Simulation summary

r²SCAN run on Sr₂PtIrN₂ (Pmmm) finished: CIE L* = 69, a* value = 12, CIE 1976 b* coordinate = 7, chroma (C*ab) = 14
r²SCAN run on RhPt₂Zn₅ (I4/mmm) finished: CIE L* = 80, a* value = -2, CIE 1976 b* coordinate = 13, chroma (C*ab) = 14
r²SCAN run on ZrRh₂Pt (P4/mmm) finished: CIE L* = 77, a* value = -4, CIE 1976 b* coordinate = -7, chroma (C*ab) = 8
r²SCAN run on InTi₄S₈ (R-3m) finished: CIE L* = 66, a* value = -1, CIE 1976 b* coordinate = 12, chroma (C*ab) = 12
r²SCAN run on Ti₄C₃ (C2/m) finished: CIE L* = 72, a* value = 0.00, CIE 1976 b* coordinate = 1, chroma (C*ab) = 1
r²SCAN run on Ca₇Ag₃N₂ (Cmmm) finished: CIE L* = 63, a* value = -5, CIE 1976 b* coordinate = -7, chroma (C*ab) = 8
r²SCAN run on Pd₇InSn₂ (I4/mmm) finished: CIE L* = 83, a* value = 0.00, CIE 1976 b* coordinate = 5, chroma (C*ab) = 5
r²SCAN run on La2Au4ZnAl3 (P-4m2) finished: CIE L* = 79, a* value = -2, CIE 1976 b* coordinate = 3, chroma (C*ab) = 3
r²SCAN run on ordered V₃Ga₀.₅Al₀.₅ (Pm-3) finished: CIE L* = 81, a* value = -2, CIE 1976 b* coordinate = 1, chroma (C*ab) = 2
r²SCAN run on LaCuAu₃ (Cmcm) finished: CIE L* = 78, a* value = 0.00, CIE 1976 b* coordinate = 9, chroma (C*ab) = 9
r²SCAN run on CaLa2Pd2 (P4/mbm) finished: CIE L* = 77, a* value = -2, CIE 1976 b* coordinate = 7, chroma (C*ab) = 7
r²SCAN run on Hf₄SiN₂ (Cmcm) finished: CIE L* = 76, a* value = -1, CIE 1976 b* coordinate = 8, chroma (C*ab) = 8
r2SCAN+rVV10 run on Sb (I4₁/amd) finished: CIE L* = 95, a* value = 0.00, CIE 1976 b* coordinate = 3, chroma (C*ab) = 3
r²SCAN run on CaPd₇Sb₂ (I4/mmm) finished: CIE L* = 78, a* value = 1, CIE 1976 b* coordinate = 0.00, chroma (C*ab) = 1
r²SCAN run on Pd14AgSb (P4/mmm) finished: CIE L* = 85, a* value = 0.00, CIE 1976 b* coordinate = 4, chroma (C*ab) = 4
r²SCAN run on SrPdGe₃ (I4mm) finished: CIE L* = 75, a* value = 3, CIE 1976 b* coordinate = -3, chroma (C*ab) = 4
r²SCAN run on MgZrZn11 (C2/m) finished: CIE L* = 83, a* value = -1, CIE 1976 b* coordinate = -3, chroma (C*ab) = 3
r²SCAN run on Ti₃IrN (Pm-3m) finished: CIE L* = 76, a* value = 0.00, CIE 1976 b* coordinate = 4, chroma (C*ab) = 4
r²SCAN run on Pd₉CuSn₂ (P4/mmm) finished: CIE L* = 83, a* value = 2, CIE 1976 b* coordinate = 3, chroma (C*ab) = 4
r2SCAN+rVV10 run on BaCuMgTe₃ (Cmcm) finished: CIE L* = 50, a* value = -4, CIE 1976 b* coordinate = -12, chroma (C*ab) = 13
r²SCAN run on MgMnNi₄ (F-43m) finished: CIE L* = 82, a* value = 3, CIE 1976 b* coordinate = 4, chroma (C*ab) = 5
r²SCAN run on MnRuPdAl (F-43m) finished: CIE L* = 76, a* value = -2, CIE 1976 b* coordinate = 0.00, chroma (C*ab) = 2
r²SCAN run on ordered Ba₀.₅Sr₀.₅ZnSi (P-3m1) finished: CIE L* = 71, a* value = 0.00, CIE 1976 b* coordinate = 10, chroma (C*ab) = 10
r²SCAN run on Y₂Ir (Pnma) finished: CIE L* = 74, a* value = 1, CIE 1976 b* coordinate = 2, chroma (C*ab) = 2